Computed values

Within PBE, Al3GaN6Sc2 (C2/m) (C2/m ordered phase, 43% dissimilar pairs) is found to have an energy relative to the C2/m order with 57% unlike pairs of -26.44 meV/atom.